First-principles data

2H-aluminum nitride, Ir_Al, total magnetization (μB): 1 for q = -3, 0 for q = -4 | HISS (remark: an unsure charge correction) | mass-weighted displacement ΔQ between the charge states (-3/-4) 2.69 amu^½ Å | largest displacement of an atom between the charge states (-3/-4) 0.22 Å
c-silicon, nearest-neighbor Pt_Si–Sb_Si pair, total magnetization (μB): 1 for q = 0, 0 for q = -1 | HISS (remark: the spin is unsure) | mass-weighted displacement ΔQ between the charge states (0/-1) 5.00 amu^½ Å | largest displacement of an atom between the charge states (0/-1) 0.30 Å
3C-silicon carbide in F-43m, no. 216, Zn_Si, total magnetization (μB): 2 for q = 0, 1 for q = -1 | DFT-HSE06 | mass-weighted displacement ΔQ between the charge states (0/-1) 0.95 amu^½ Å | largest displacement of an atom between the charge states (0/-1) 0.09 Å
sapphire (alumina), Te_O, total magnetization (μB): 1 for q = -1, 0 for q = -2 | DFT-r2SCAN (remark: one charge is never the lowest (negative U)) | mass-weighted displacement ΔQ between the charge states (-1/-2) 1.77 amu^½ Å | largest displacement of an atom between the charge states (-1/-2) 0.19 Å